First-principles data

At the DFT-PBEsol level, Ti3C2 in R3m shows a D_calc of 4.710 g/cc, an average distance from each atom to its closest neighbor of 2.080 Å, an a-axis length of 3.064 Å, a lattice constant c of 21.80 Å and a d_avg (Ti site to first-shell neighbours) of 2.120 Å.

According to DFT (r2SCAN), AuCd₂Ni in R3m, No. 160 has a D_calc of 11.53 g/cc, an average distance from each atom to its closest neighbor of 2.715 Å, an a-axis length of 2.949 Å, a lattice constant c of 27.57 Å and a mean distance d_avg of the 12 nearest atoms from the Cd site of 2.978 Å.

According to DFT (r2SCAN), CCuLa₂Pt in P4/mmm, No. 123 has a D_calc of 8.194 g/cc, an average distance from each atom to its closest neighbor of 2.507 Å, an a-axis length of 5.362 Å, a lattice constant c of 3.866 Å and a mean distance d_avg of the 2 nearest atoms from the Pt site of 1.933 Å.

At the DFT-PBEsol level, InSb in R3̄m, No. 166 shows a D_calc of 7.145 g/cc, an average distance from each atom to its closest neighbor of 3.018 Å, an a-axis length of 4.261 Å, a lattice constant c of 10.49 Å and a mean distance d_avg of the 3 nearest atoms from the In site of 3.018 Å. When InSb (F-43m) is measured, the density is 5.775 g/cm³ (298 K).

According to DFT (r2SCAN), C₂SiSnTi₄ in P6̄m2, No. 187 has a D_calc of 5.422 g/cc, an average distance from each atom to its closest neighbor of 2.298 Å, an a-axis length of 3.111 Å, a lattice constant c of 13.24 Å and a mean distance d_avg of the 3 nearest atoms from the Ti site of 2.130 Å.

At the DFT (r2SCAN) level, O₆Si₂Ti in C2, No. 5 shows a D_calc of 2.575 g/cc, an average distance from each atom to its closest neighbor of 1.640 Å, an a-axis length of 9.314 Å, a b-axis lattice constant of 4.914 Å, a lattice constant c of 5.638 Å and a cell angle beta (conventional cell) of 91.01 deg.

At the DFT (r2SCAN) level, Cd3SnTe4 in I-42m shows a D_calc of 5.289 g/cc, an average distance from each atom to its closest neighbor of 2.879 Å, an a-axis length of 6.729 Å, a lattice constant c of 13.40 Å and a mean distance d_avg of the 4 nearest atoms from the Cd site of 2.855 Å.

According to r²SCAN+D3(BJ), PbS₂ in P6₃mc, No. 186 has a D_calc of 6.203 g/cc, an average distance from each atom to its closest neighbor of 2.684 Å, an a-axis length of 3.821 Å, a lattice constant c of 11.49 Å and an average bond length from Pb to its 6 closest atoms of 2.685 Å.

At the DFT (r2SCAN) level, Cl₆NiPt in R3̄, No. 148 shows a D_calc of 4.703 g/cc, an average distance from each atom to its closest neighbor of 2.356 Å, an a-axis length of 5.937 Å, a lattice constant c of 16.19 Å and a mean distance d_avg of the 2 nearest atoms from the Cl site of 2.376 Å.

At the DFT (r2SCAN) level, BiCsSSe in Cm, No. 8 shows a D_calc of 5.771 g/cc, an average distance from each atom to its closest neighbor of 3.039 Å, an a-axis length of 7.372 Å, a b-axis lattice constant of 12.75 Å, a lattice constant c of 8.676 Å and a cell angle beta (conventional cell) of 106.5 deg.

At the DFT (r2SCAN) level, CrW₃ in Pm3̄n, No. 223 shows a D_calc of 16.68 g/cc, an average distance from each atom to its closest neighbor of 2.540 Å, an a-axis length of 4.935 Å and a mean distance d_avg of the 14 nearest atoms from the W site of 2.868 Å.

At the DFT (r2SCAN) level, AlAs₄In₃ in P4̄m2, No. 115 shows a D_calc of 5.169 g/cc, an average distance from each atom to its closest neighbor of 2.579 Å, an a-axis length of 4.239 Å, a lattice constant c of 12.00 Å and a mean distance d_avg of the 4 nearest atoms from the As site of 2.598 Å.

According to r²SCAN+D3(BJ), MoS₂Se₂W in P6̄m2, No. 187 has a D_calc of 7.248 g/cc, an average distance from each atom to its closest neighbor of 2.464 Å, an a-axis length of 3.229 Å, a lattice constant c of 12.73 Å and a mean distance d_avg of the 6 nearest atoms from the Mo site of 2.510 Å.

According to DFT (r2SCAN), C₅Si₄V in P3m1, No. 156 has a D_calc of 3.498 g/cc, an average distance from each atom to its closest neighbor of 1.891 Å, an a-axis length of 3.086 Å, a lattice constant c of 12.86 Å and a mean distance d_avg of the 4 nearest atoms from the V site of 1.963 Å.

At the DFT (r2SCAN) level, Cu3Ir4Sn2 in P-3m1 shows a D_calc of 15.06 g/cc, an average distance from each atom to its closest neighbor of 2.622 Å, an a-axis length of 4.326 Å, a lattice constant c of 8.142 Å and a mean distance d_avg of the 8 nearest atoms from the Sn site of 2.660 Å.

At the DFT (r2SCAN) level, IrPd₂Zn in I4/mmm, No. 139 shows a D_calc of 13.62 g/cc, an average distance from each atom to its closest neighbor of 2.715 Å, an a-axis length of 3.891 Å, a lattice constant c of 7.577 Å and a mean distance d_avg of the 12 nearest atoms from the Pd site of 2.727 Å.

According to DFT (r2SCAN), Ag₃Cu₂Sr in R3m, No. 160 has a D_calc of 7.782 g/cc, an average distance from each atom to its closest neighbor of 2.769 Å, an a-axis length of 5.614 Å, a lattice constant c of 12.62 Å, an average bond length from Ag to its 6 closest atoms of 2.757 Å and an average bond length from Cu to its 6 closest atoms of 2.858 Å.

According to hybrid DFT (HSE06), BaNb₄O₁₂Sr in P2/m, No. 10 has a D_calc of 5.367 g/cc, an average distance from each atom to its closest neighbor of 1.972 Å, an a-axis length of 5.989 Å, a b-axis lattice constant of 3.856 Å, a lattice constant c of 10.56 Å and a cell angle beta (conventional cell) of 90.61 deg.

According to hybrid DFT (HSE06), CuNaS in P4/nmm, No. 129 has a D_calc of 3.873 g/cc, an average distance from each atom to its closest neighbor of 2.584 Å, an a-axis length of 3.930 Å, a lattice constant c of 6.586 Å and a mean distance d_avg of the 4 nearest atoms from the Cu site of 2.443 Å.

According to r²SCAN+rVV10, MoSeTe in P6₃mc, No. 186 has a D_calc of 7.385 g/cc, an average distance from each atom to its closest neighbor of 2.606 Å, an a-axis length of 3.399 Å, a lattice constant c of 13.60 Å and a mean distance d_avg of the 6 nearest atoms from the Mo site of 2.642 Å.

According to DFT (r2SCAN), Al₅NP₄ in R3m, No. 160 has a D_calc of 2.462 g/cc, an average distance from each atom to its closest neighbor of 2.223 Å, an a-axis length of 3.728 Å, a lattice constant c of 45.88 Å and a d_avg (Al site to first-shell neighbours) of 2.283 Å.

At the DFT (r2SCAN) level, N₂Sc₂Ti in Immm, No. 71 shows a D_calc of 4.250 g/cc, an average distance from each atom to its closest neighbor of 2.148 Å, an a-axis length of 3.090 Å, a b-axis lattice constant of 4.508 Å, a lattice constant c of 9.302 Å and a mean distance d_avg of the 4 nearest atoms from the Ti site of 2.137 Å.

According to DFT (r2SCAN), C₂MoSiTa₂ in I4mm, No. 107 has a D_calc of 10.51 g/cc, an average distance from each atom to its closest neighbor of 2.209 Å, an a-axis length of 3.043 Å, a lattice constant c of 17.41 Å and a mean distance d_avg of the 5 nearest atoms from the Mo site of 2.183 Å.

At the DFT (r2SCAN) level, Au₃BGa₂ in Pmm2, No. 25 shows a D_calc of 12.56 g/cc, an average distance from each atom to its closest neighbor of 2.511 Å, an a-axis length of 2.768 Å, a b-axis lattice constant of 3.444 Å, a lattice constant c of 10.28 Å and a d_avg (Au site to first-shell neighbours) of 2.772 Å.

According to DFT (r2SCAN), Ga₄Pt₂Sc in R3̄m, No. 166 has a D_calc of 10.23 g/cc, an average distance from each atom to its closest neighbor of 2.586 Å, an a-axis length of 4.339 Å, a lattice constant c of 21.33 Å and a mean distance d_avg of the 11 nearest atoms from the Pt site of 2.773 Å.

At the DFT (r2SCAN) level, BaIn₂Pt₂ in I4/mmm, No. 139 shows a D_calc of 10.35 g/cc, an average distance from each atom to its closest neighbor of 2.888 Å, an a-axis length of 4.559 Å, a lattice constant c of 11.69 Å and a mean distance d_avg of the 4 nearest atoms from the In site of 2.768 Å.

At the hybrid DFT (HSE06) level, H₂SSr₂ in I4/mmm, No. 139 shows a D_calc of 3.665 g/cc, an average distance from each atom to its closest neighbor of 2.586 Å, an a-axis length of 3.851 Å, a lattice constant c of 12.79 Å and a mean distance d_avg of the 4 nearest atoms from the Sr site of 2.428 Å.

According to DFT (r2SCAN), Cl₆Cs₂IrNa in Fm3̄m, No. 225 (-0.8% uniaxial strain along [110]) has a D_calc of 4.216 g/cc, an average distance from each atom to its closest neighbor of 2.660 Å, a shortest Cs–neighbor distance in the first coordination shell of 3.624 Å, a longest Cs bond length in the first coordination shell of 3.661 Å and an avg. transverse strain εT of 0.212 %.

According to DFT-PBEsol, Se₂SnSr in R3̄m, No. 166 has a D_calc of 5.296 g/cc, an average distance from each atom to its closest neighbor of 3.044 Å, an a-axis length of 4.311 Å, a lattice constant c of 21.29 Å and a mean distance d_avg of the 6 nearest atoms from the Sr site of 3.082 Å.

According to DFT (r2SCAN), BiOSbSr₄ in I4mm, No. 107 has a D_calc of 5.273 g/cc, an average distance from each atom to its closest neighbor of 2.883 Å, an a-axis length of 4.987 Å, a lattice constant c of 17.66 Å and a mean distance d_avg of the 13 nearest atoms from the Sb site of 3.673 Å.

According to hybrid DFT (HSE06), AsBa₄Br₂Cl₃ in Imm2, No. 44 has a D_calc of 3.822 g/cc, an average distance from each atom to its closest neighbor of 3.177 Å, an a-axis length of 4.813 Å, a b-axis lattice constant of 18.35 Å, a lattice constant c of 8.762 Å and an average bond length from Br to its 4 closest atoms of 3.299 Å.

At the DFT (r2SCAN) level, AgBiSr in I4₁md, No. 109 shows a D_calc of 7.096 g/cc, an average distance from each atom to its closest neighbor of 3.054 Å, an a-axis length of 4.720 Å, a lattice constant c of 16.99 Å and a mean distance d_avg of the 3 nearest atoms from the Ag site of 2.779 Å.